{"compound": "Y-doped wurtzite AlN with Y on 33.3% of cation sites", "system": "(0001) film, 0% biaxial strain, Al32Y16N48 SQS cell, homogeneous polarization switching via the h-BN-like structure", "method": "LDA", "spontaneous polarization (half the charge switched along c) [μC/cm²]": 105.7}
{"compound": "wurtzite GaN with Gd on 33.3% of the cation sites", "system": "(0001) film at +1% biaxial strain, one quasi-random Ga32Gd16N48 cell, uniform polarization reversal through the layered hexagonal structure", "method": "LDA", "spontaneous polarization (half the charge switched along c) [μC/cm²]": 104.1}
{"compound": "AlN (wurtzite), Y content 16.7% of all cation sites, Y in alternate (0001) layers only", "system": "stress-free Al40Y8N48 supercell, coherent polarization reversal via the layered hexagonal structure", "method": "PBEsol", "spontaneous polarization (half the charge switched along c) [μC/cm²]": 120.3}